r²SCAN + spin-orbit coupling run on Lu2O2(O2) [C2/m, no. 12], positive charge carriers (holes) finished: Seebeck coefficient (1e+18 cm⁻³ doping, 600 K) = 762 μV/K, Seebeck coefficient (1e+19 cm⁻³ doping, 600 K) = 564 μV/K, Seebeck coefficient (1e+20 cm⁻³ doping, 600 K) = 367 μV/K, Seebeck coefficient (1e+21 cm⁻³ doping, 600 K) = 190 μV/K
r²SCAN + spin-orbit coupling run on PbTi2O5 (lead titanium oxide) [Pmmn, no. 59], positive charge carriers (holes) finished: Seebeck coefficient (1e+18 cm⁻³ doping, 600 K) = 716 μV/K, Seebeck coefficient (1e+19 cm⁻³ doping, 600 K) = 518 μV/K, Seebeck coefficient (1e+20 cm⁻³ doping, 600 K) = 322 μV/K, Seebeck coefficient (1e+21 cm⁻³ doping, 600 K) = 143 μV/K
HSE06 + spin-orbit coupling run on CaNiF6 (calcium nickel fluoride) [R-3, no. 148], n-type carriers (remark: The electrons are so heavy that they may hop rather than move in bands, which the calculation assumes) finished: Seebeck coefficient (1e+18 cm⁻³ doping, 600 K) = -873 μV/K, Seebeck coefficient (1e+19 cm⁻³ doping, 600 K) = -674 μV/K, Seebeck coefficient (1e+20 cm⁻³ doping, 600 K) = -476 μV/K, Seebeck coefficient (1e+21 cm⁻³ doping, 600 K) = -277 μV/K
HSE06 + spin-orbit coupling run on Bi2S3 (bismuth sulfide) [R-3c, no. 167], positive charge carriers (holes) finished: Seebeck coefficient (1e+18 cm⁻³ doping, 600 K) = 496 μV/K, Seebeck coefficient (1e+19 cm⁻³ doping, 600 K) = 300 μV/K, Seebeck coefficient (1e+20 cm⁻³ doping, 600 K) = 120 μV/K
r²SCAN + spin-orbit coupling run on MnAlSi (manganese aluminum silicide) [I4mm, no. 107], positive charge carriers (holes) (remark: The undoped crystal's own electrons and holes change the coefficient by 10 μV/K or more up to 10¹⁸ per cm³ at 600 K and up to 10¹⁹ at 900 K, and the second set's often at heavier doping and lower temperature too. Those values, of which some even have their sign reversed, hang on the gap, and on giving electrons and holes the same relaxation time. HSE06 gives these bands a gap of 2.00 eV) finished: Seebeck coefficient (1e+18 cm⁻³ doping, 600 K) = 675 μV/K, Seebeck coefficient (1e+19 cm⁻³ doping, 600 K) = 513 μV/K, Seebeck coefficient (1e+20 cm⁻³ doping, 600 K) = 316 μV/K, Seebeck coefficient (1e+21 cm⁻³ doping, 600 K) = 140 μV/K
r²SCAN + spin-orbit coupling run on CaSn4Te5 [I4/mmm], holes (remark: The undoped crystal's own electrons and holes change the coefficient by 10 μV/K or more up to 10¹⁹ per cm³ at 600 K and up to 10¹⁹ at 900 K, and the second set's often at heavier doping and lower temperature too. Those values hang on the gap, and on giving electrons and holes the same relaxation time. r2SCAN usually makes a gap too narrow. HSE06 gives these bands a gap of 0.32 eV) finished: Seebeck coefficient (1e+18 cm⁻³ doping, 600 K) = 155 μV/K, Seebeck coefficient (1e+19 cm⁻³ doping, 600 K) = 225 μV/K, Seebeck coefficient (1e+20 cm⁻³ doping, 600 K) = 134 μV/K, Seebeck coefficient (1e+21 cm⁻³ doping, 600 K) = 46 μV/K
HSE06 + spin-orbit coupling run on CuSnSbSe3 [P2_1/m, no. 11], n-type carriers finished: Seebeck coefficient (1e+18 cm⁻³ doping, 600 K) = -595 μV/K, Seebeck coefficient (1e+19 cm⁻³ doping, 600 K) = -441 μV/K, Seebeck coefficient (1e+20 cm⁻³ doping, 600 K) = -251 μV/K, Seebeck coefficient (1e+21 cm⁻³ doping, 600 K) = -86 μV/K
r²SCAN + spin-orbit coupling run on LiInSi2O6 pyroxene, n-type carriers finished: Seebeck coefficient (1e+18 cm⁻³ doping, 600 K) = -487 μV/K, Seebeck coefficient (1e+19 cm⁻³ doping, 600 K) = -292 μV/K, Seebeck coefficient (1e+20 cm⁻³ doping, 600 K) = -120 μV/K
HSE06 + spin-orbit coupling run on RbCdAuS2 (rubidium cadmium gold sulfide) [Pcca, no. 54], n-type carriers finished: Seebeck coefficient (1e+18 cm⁻³ doping, 600 K) = -531 μV/K, Seebeck coefficient (1e+19 cm⁻³ doping, 600 K) = -335 μV/K, Seebeck coefficient (1e+20 cm⁻³ doping, 600 K) = -156 μV/K, Seebeck coefficient (1e+21 cm⁻³ doping, 600 K) = -50 μV/K
DFT-HSE06 run on rhombohedral ErOF, positive charge carriers (holes) finished: Seebeck coefficient (1e+18 cm⁻³ doping, 600 K) = 781 μV/K, Seebeck coefficient (1e+19 cm⁻³ doping, 600 K) = 583 μV/K, Seebeck coefficient (1e+20 cm⁻³ doping, 600 K) = 384 μV/K, Seebeck coefficient (1e+21 cm⁻³ doping, 600 K) = 187 μV/K
HSE06 + spin-orbit coupling run on Sr2YTaO6 [P21/c], holes (remark: The holes are so heavy that they may hop rather than move in bands, which the calculation assumes) finished: Seebeck coefficient (1e+18 cm⁻³ doping, 600 K) = 866 μV/K, Seebeck coefficient (1e+19 cm⁻³ doping, 600 K) = 668 μV/K, Seebeck coefficient (1e+20 cm⁻³ doping, 600 K) = 469 μV/K, Seebeck coefficient (1e+21 cm⁻³ doping, 600 K) = 271 μV/K
r²SCAN + spin-orbit coupling run on Tl3ScF6 (thallium scandium fluoride) [Fm-3m, no. 225], positive charge carriers (holes) finished: Seebeck coefficient (1e+18 cm⁻³ doping, 600 K) = 743 μV/K, Seebeck coefficient (1e+19 cm⁻³ doping, 600 K) = 544 μV/K, Seebeck coefficient (1e+20 cm⁻³ doping, 600 K) = 347 μV/K, Seebeck coefficient (1e+21 cm⁻³ doping, 600 K) = 157 μV/K